Computed values

Task: estimate the r2SCAN + SOC result for BaCaSi (Pnma) (remark: The undoped crystal's own electrons and holes change the coefficient by 10 μV/K or more up to 10¹⁹ per cm³ at 600 K and up to 10²⁰ at 900 K, and the second set's often at heavier doping and lower temperature too. Those values, of which some even have their sign reversed, hang on the gap, and on giving electrons and holes the same relaxation time. r2SCAN usually makes a gap too narrow. HSE06 gives these bands a gap of 0.68 eV).
Answer: undoped Seebeck coefficient with scattering by density of states (300 K) -728 μV/K, undoped Seebeck coefficient with scattering by density of states (600 K) -379 μV/K and undoped Seebeck coefficient with scattering by density of states (900 K) -255 μV/K